Calculated properties

Compound & Case & Theory & Remark & Shortest nonbonded distance from Cl of the adsorbed species to N of the substrate surface [Å] & Largest Δr(Cl–H) upon adsorption [Å] \\
\hline
HCl adsorbed on AlN(0001), with NH2 on three in four of the top Al atoms and NH3 on the rest & coverage 1.00 per nm², intact & r²SCAN+rVV10 & the slab has an unscreened polarization field; at best metastable, as a reacted form is lower in r2SCAN+rVV10 & 3.18 & 0.005 \\